Calculated properties

GaAlAsSb (Pmm2, no. 25) ((001) plane strained biaxially by -1.5%, remaining dimensions unchanged) was studied in PET-OMAD-S (machine-learned potential), where its E_strain equals 4.621 meV atom⁻¹ and its mean biaxial stress (tension positive) equals -1.979 GPa.